{"formula": "baddeleyite-type hafnium oxide", "case": "lithium atom occupying a hafnium lattice site, overall spin moment 1 μB when the defect charge is -2, 0 μB when it is -3", "xc": "DD-r²SCAN", "remark": "one charge is never the lowest (negative U); such values missed their lab check", "vertical optical emission energy, conduction band to defect, charge -2 before capture [eV]": 3.09}